Calculated properties

BaMn3(P2O7)2 (P2_1/c, No. 14) by r2SCAN+U → stiffness coefficient c44 40.8 GPa, stiffness coefficient c55 45.5 GPa, stiffness coefficient c66 44.2 GPa, stiffness coefficient c15 -3.5 GPa, stiffness coefficient c25 12.6 GPa, stiffness coefficient c35 3.4 GPa
LaMoAsO (P4/nmm, No. 129) by r2SCAN meta-GGA → stiffness coefficient c11 168 GPa, stiffness coefficient c12 126 GPa, stiffness coefficient c13 65.9 GPa, stiffness coefficient c33 141 GPa, stiffness coefficient c44 47.0 GPa, stiffness coefficient c66 71.4 GPa